{"formula": "Al₃Ru₂", "sg": "I4/mmm", "case": "randomly placed interstitial N atoms, 6.0 per 100 lattice sites", "xc": "r2SCAN on PBEsol geometries", "g(E_F), electronic density of states per atom at the Fermi level [states/(eV atom)]": 0.13}
{"formula": "Gd_Al at the 180° (10-10) domain wall in wurtzite AlN", "case": "the zigzag inversion boundary IDB*, charge 0, one defect per 185 Å² of wall", "xc": "r2SCAN+rVV10", "d_min(Gd) at the lowest-energy domain-wall site [Å]": 2.18, "Gd Bader charge at the energetically favored wall site [e]": 1.86, "d_min(Gd) in the preferred domain [Å]": 2.18, "Bader charge on Gd in the energetically favoured domain [e]": 1.86}
{"formula": "bare (110)-oriented niobium surface", "case": "ordered monolayer of the carboxylic acid C11H5F17O2 (R-COOH → RCOO* + ½ H2, R = 1H,1H,2H,2H-perfluorodecyl), 3.26 molecules per nm², 1 per cell", "xc": "rev-vdW-DF2", "remark": "this kind of calculation missed its lab check; such tilts were far too large; a carboxylate has bent over, and binds through its carbon too", "chain tilt θ_t away from the perpendicular to the surface [deg]": 37}
{"formula": "a-Ga-Zn-O (cation ratio Ga:Zn = 5:1)", "case": "O atom (of a hydroxyl; neighbours Ga at 1.91 Å (which has 5 O), Ga at 1.95 Å (3 O); H at 1.007 Å; 1.01 Å from the defect) at interstitial H (charge -1; as a hydroxyl; nearest metals Ga at 2.4 Å, Ga at 2.5 Å, Ga at 2.6 Å, Ga at 2.6 Å and Ga at 2.9 Å)", "xc": "r2SCAN meta-GGA", "remark": "not checked against measurements; a learned potential made the glass; metals trap two of the electrons; includes a lasting rearrangement of the glass; without the cell's charged background, about 0.2 eV higher per unit of positive charge; with the core hole its sign may differ", "initial-state O 1s binding energy relative to the average for oxygen in the defect-free film [eV]": 0.55, "initial-state O 1s core-level binding energy shift relative to the same atom in the defect-free structure [eV]": 0.55}
{"formula": "the reaction Al(CH3CH(CH2)CH3)(MeCp)* → Al(CH3CH(CH2)CH3)* + (MeCp)* on Al-terminated D023-ZrAl3(110)", "xc": "rev-vdW-DF2", "remark": "this method puts whole depositions too far uphill", "energy of reaction with all species adsorbed separately [eV]": -0.24}
{"formula": "hexafluoroacetylacetone (enol) adsorbed on bare hexagonal La2O3(0001)", "case": "coverage 0.83 per nm², intact", "xc": "ωB97M-V//r2SCAN+rVV10", "remark": "not checked against measurements", "adsorption energy (negative if bound) [eV]": -2.53}
{"formula": "Si₂Cl₆ coadsorbed with a pre-existing C₆H₆ adlayer (1.7 per nm²) on Si-terminated C54-TiSi₂(111)", "case": "1.82 nm² cell", "xc": "rev-vdW-DF2", "remark": "this method missed its lab check on clean surfaces; the clean surface's cell may differ in width", "ΔΔE_ads vs. clean surface (positive = weaker binding) [eV]": -0.23}
{"formula": "initially bare amorphous InGaZnO4, then modified (O replaced by 2 F: 7.7 per nm²)", "case": "recoil ejection of ZnF from the surface, kick along the outward normal to the group ZnF as a whole with ligands that it shared with its neighbours, which has 1 Zn-O, 3 Zn-F and 1 F-Ga bonds to the surface and whose Zn lies 1.01 Å below the highest atom, 1.16 nm² cell at 0 K, one trajectory after a recoil of 7.113 eV", "xc": "r2SCAN molecular dynamics", "remark": "may be off, as the trajectory didn't conserve energy well; a learned potential made the glass", "polar emission angle of ZnF₂ on clearing the surface [deg]": 30, "parallel kinetic energy E_∥ of ZnF₂ on clearing the surface [eV]": 0.22, "internal kinetic energy E_kin,int of ZnF₂ on clearing the surface [eV]": 0.74, "E_k(slab) when the ZnF₂ gets clear of the surface [eV]": 0.88, "largest substrate-atom displacement u_max at the instant the emitted ZnF₂ gets clear [Å]": 1.23}
{"formula": "the reaction CH3C(CH)OH* → CH3C(CH)O* + H* on Ir(100)", "xc": "r2SCAN+rVV10//rev-vdW-DF2", "remark": "not checked against measurements", "energy of reaction with all species adsorbed separately [eV]": -0.83}
{"formula": "α-Ga2O3 (R-3c) with W on 6.25% of the Ga sites (2.6×10²¹ cm⁻³)", "case": "periodic array of neutral dopants, at the undoped r2SCAN lattice, no spin-orbit coupling", "xc": "LAK on r2SCAN geometries", "remark": "not checked against measurements; one dopant per cell can't show mixed charge states", "ratio of free-carrier concentration in the host bands to dopant concentration": 0.00}
{"formula": "silanol-bearing (4.9 single SiOH per nm²) α-cristobalite SiO₂(101) given 2.5 HCl per nm²", "case": "one impact of a neutral 50 eV Ar atom, incident along the normal, on a line that passes 1.64 Å from O 0.3 Å below the top and 1.97 Å from H at the top, slab at 0 K", "xc": "r2SCAN molecular dynamics", "remark": "not checked against measurements; a longer run might end differently; one trajectory, not a mean", "relaxed depth of the Ar that stays below the host's highest atom, negative above it [Å]": 3.7, "distance from the Ar that stays to the nearest O atom (after relaxing) [Å]": 2.46, "number of lost slab bonds between the atoms that remain, after relaxing": 4, "number of bonds created between the surviving slab atoms after relaxation": 5}
{"formula": "fluorinated α-Al2O3(0001), with 10.2 F per nm²", "case": "ligand transfer F* + AlCl(CH3)2 → CH3* + AlFCl(CH3), which hands CH3 to a top Al atom (originally bonded to 2 O and 2 F), 1.37 nm² cell", "xc": "RPBE//r2SCAN+rVV10", "remark": "r2SCAN+rVV10 missed its lab check on barriers; a higher saddle may lie on the way; a more strongly bound state lies off this path; the starting site has a lower form", "effective barrier including desorption, defined as the largest rise from any state to a later state [eV]": 0.70}
{"formula": "isolated In adatom on Mo(211)", "xc": "r2SCAN+rVV10", "remark": "the slab's magnetism may be an artefact", "nearest-neighbor Mo distance at the saddle point of the minimum-barrier hop [Å]": 2.82, "Δz from the clean surface's topmost atom, at the saddle point of the hop with the lowest activation energy [Å]": 1.65, "Bader charge at the saddle point of the lowest-barrier hop [e]": -0.02, "Hirshfeld spin moment (absolute value) of the diffusing adatom at the top of the lowest hopping barrier [μB]": 0.00}
{"formula": "a-In-Zn-O (cation ratio In:Zn = 5:1)", "case": "O atom (bonded to 4 In at 2.14 to 2.39 Å), defect-free, quenched sample 5", "xc": "HSE06 on r2SCAN geometries", "remark": "such values missed their lab check; a learned potential made the glass", "NQCC C_Q for ¹⁷O [MHz]": 1.30}
{"formula": "unmodified HfO₂(001) in the monoclinic phase", "case": "ordered monolayer of the carboxylic acid C13H10O2 (R-COOH → RCOO* + H*, R = biphenyl-4-yl, H* on a surface anion)", "xc": "rev-vdW-DF2", "remark": "not checked against measurements; the surface may rebuild to a lower form; a small difference, which magnifies errors; at one density or more, includes a rearrangement of the surface", "differential reaction energy per molecule from 2.53 to 3.79 molecules/nm² (negative = favorable) [eV]": -2.8}
{"formula": "defect complex V_O + 2 H near the heterointerface of an amorphous La₂O₃ film on amorphous SiO₂", "case": "1.8 Å into the amorphous La2O3 from interface 1", "xc": "HSE06 hybrid DFT", "remark": "one site in one model; the defect moves or rebonds away from this site; a lower structure may be missing; the passivant doesn't stay bonded at the defect; an unsure charge correction; its depth differs with its charge; not checked against measurements", "energy released on binding 2 free H atoms, for E_F = E_VBM of amorphous La₂O₃ [eV]": 10.66, "E_bind(2 H) referenced to free atoms, positive for binding, at E_F = midgap of a-La₂O₃ [eV]": 5.94}
{"formula": "CuAu-type As₂GaIn", "case": "substitutional silicon impurity at the gallium site paired with a vacant indium site, In and Ga in alternate (001) planes (the real alloy is mostly random), charge 0, C1 symmetry, local vibrational mode: the highest of 3", "xc": "HSE06 at r2SCAN's lattice", "harmonic vibrational frequency (64-site supercell, single k-point) [cm⁻¹]": 373}
{"formula": "conversion of adsorbed HCOOH to adsorbed COOH plus adsorbed hydrogen on Ru(10-15) covered beforehand by 0.6 p-cymene per nm²", "case": "1.69 nm² cell, cymene: p-cymene", "xc": "r2SCAN+rVV10//rev-vdW-DF2", "remark": "not checked against measurements; an adsorbed state may be short-lived; the search may have missed a lower arrangement of the layer", "energy of reaction with all species adsorbed separately [eV]": -0.63}
{"formula": "p(2×2) asymmetric-dimer reconstruction of clean Ge(100)", "case": "intact adsorbed GaMe3, coverage 0.78 per nm²", "xc": "r2SCAN on r2SCAN+rVV10 geometries", "remark": "at best metastable, as a reacted form is lower", "change in the vacuum energy level from the adsorbate-free to the adsorbate-covered surface [eV]": 0.36}
{"formula": "SiO₂/4H-SiC (polar faces)", "case": "C atom (bonded to 1 Cl at 1.77 Å and 3 Si at 1.87 to 1.88 Å; bonded to the added Cl; 1.0 Å into the 4H-SiC from the interface at the C face (000-1) of 4H-SiC) at a C dangling bond (backed by three Si) with added Cl (charge 0; 0.1 Å into the 4H-SiC from the interface at the C face (000-1) of 4H-SiC) in a stack", "xc": "r2SCAN ΔSCF on HSE06 geometries", "remark": "atoms' shifts narrowly missed their lab check; one small model of the interface", "C 1s CLS vs. the same atom with the defect absent [eV]": 1.14}
{"formula": "a-Ga-Zn-O (cation ratio Ga:Zn = 2:1)", "case": "O atom (bonded to 2 Ga and 1 Zn at 1.84 to 2.04 Å), defect-free, quenched sample 8", "xc": "r2SCAN meta-GGA", "remark": "such values missed their lab check; a learned potential made the glass", "NQCC C_Q for ¹⁷O [MHz]": 5.23, "EFG asymmetry parameter η": 0.56}
{"formula": "initially bare Rh(100), after adsorbing 0.9 I per nm²", "case": "1.15 nm² cell", "xc": "r2SCAN+rVV10", "remark": "from a provisional projection; its electronic state is in doubt", "⟨ICOHP⟩ of I–Rh bonds, added I bound to 4 Rh [eV]": -1.70, "average covalent bond order ICOBI between I and Rh for newly added I bonded to 4 Rh": 0.28}
{"formula": "C on Si's site near the interface of pseudomorphic Si0.75Ge0.25 on Si(001)", "case": "3.4 Å into the Si0.75Ge0.25 from interface 1", "xc": "HISS", "remark": "one site in one model; shallow levels aren't counted", "stable charge state for E_F from E_V to E_C in Si₀.₇₅Ge₀.₂₅ [e]": 0.00}
{"formula": "wurtzite GaN", "sg": "P6₃mc", "case": "substitutional molybdenum impurity at the gallium site, charge +2, spin 1/2, about Cs symmetry, nucleus: Ga with 4 N at 1.93 to 2.03 Å, 3.26 Å from the atom with the most spin, mean of 2 alike", "xc": "HSE06 hybrid DFT", "remark": "the isotropic part lacks core polarization", "A_iso(⁶⁹Ga) [MHz]": 53.5, "anisotropic part (A∥ − a_iso)/2 of the ⁶⁹Ga hyperfine interaction [MHz]": 4.71}
{"formula": "polar o-phase (Pca21) Hf₀.₅Zr₀.₅O₂ (001) layer between two grounded Si-terminated CoSi₂ (001) contacts", "case": "8 cation planes thick, ordered alloy, fluorite-type CoSi2 strained to fit the film, abrupt single-domain model, polarization counted from cubic fluorite, with 1/2 O added and 1/2 H added for each outermost cation at its top interface", "xc": "PBEsol on r2SCAN+rVV10 geometries", "remark": "not checked against measurements; the electrode is strained by up to 5.1%; an electrode reconstructed", "energy difference between the two polarisation directions (upward minus downward) [J m-2]": 0.33}
{"formula": "short-circuited oxide capacitor of tetragonal BaTiO₃ (001) (P4mm) on SrRuO₃(001) and under SrMoO₃(001), both electrodes with SrO termination", "case": "17 cation planes thick, ending in TiO2, cubic perovskite SrRuO3 and cubic perovskite SrMoO3 strained to fit the film, abrupt single-domain model, polarized away from the top interface", "xc": "r2SCAN+rVV10", "remark": "the same calculation in HSE06 missed its lab check; sensitive to the k-mesh; sensitive to spin; a band edge is near the Fermi level in r2SCAN+rVV10, so carriers may spill into the film", "E_C − E_F at the interface that the polarisation points away from [eV]": 0.36, "conduction-band offset from the electrode Fermi level (P toward the interface) [eV]": 0.16, "hole Schottky barrier height with polarization pointing away from the interface [eV]": 1.86, "Φ_p (P pointing toward the interface) [eV]": 2.06}
{"formula": "layered hexagonal ZnO doped with 8.33 cat% Ca, held flat", "case": "clamped to the wurtzite phase's (0001) plane at -1% biaxial strain, one quasi-random Zn44Ca4O48 cell", "xc": "HSE06 on r2SCAN+rVV10 geometries", "remark": "this method missed its lab check", "computed bandgap energy (counting any defect levels) [eV]": 3.14}
{"formula": "RuSi", "sg": "Pm-3m", "case": "gallium diffusion via vacancies, on Ru's site, paired with a vacancy of Ru", "xc": "r2SCAN meta-GGA", "remark": "not checked against measurements; activation energies built on it missed their lab check", "3D migration barrier [eV]": 3.61, "highest transition-state energy among the impurity hops, referenced to the ground-state impurity–vacancy complex [eV]": 3.61}
{"formula": "reaction Si2H6* → 2 SiH3* on Co/Si-terminated CoSi(100) precovered with 1.9 (Cp) per nm²", "case": "1.56 nm² cell", "xc": "rev-vdW-DF2", "remark": "this method missed its lab check on clean surfaces' barriers", "reverse activation barrier from the separately adsorbed products [eV]": 0.92, "E_TS relative to the gas-phase reactant [eV]": -1.76}
{"formula": "InF3(01-12)", "case": "reaction In(tfac)* + F* + Htfac(g) → In(tfac)2* + HF(g) (tfac = trifluoroacetylacetonate) at a top In atom (originally bonded to 6 F), 1.17 nm² cell", "xc": "rev-vdW-DF2//r2SCAN+rVV10", "remark": "not checked against measurements; a state may be metastable", "reaction energy ΔE for taking up the ligand [eV]": 0.25}
{"formula": "a-Ga-Zn-O (cation ratio Ga:Zn = 1:2)", "case": "O atom (bonded to 1 Ga and 3 Zn; 2.83 Å from the defect) at an O vacancy holding two H (charge +2; as one H on metal and a hydroxyl; the missing O was bonded to 1 Ga and 3 Zn; nearest metals Ga at 1.7 Å, Zn at 2.1 Å, Zn at 2.3 Å, Zn at 2.9 Å and Ga at 3.4 Å)", "xc": "HSE06 on r2SCAN geometries", "remark": "such values missed their lab check; a learned potential made the glass", "NQCC C_Q for ¹⁷O [MHz]": 2.71}
{"formula": "exchange reaction SiH₂(CH₃)₂(g) + AlH₃(g) → SiH₃CH₃(g) + AlH₂(CH₃)(g)", "xc": "ωB97M-V//ωB97X-D3(BJ)", "remark": "not checked against measurements", "enthalpy of the singlet transition state relative to the separated reactants at 298 K [kJ mol⁻¹]": 83.3}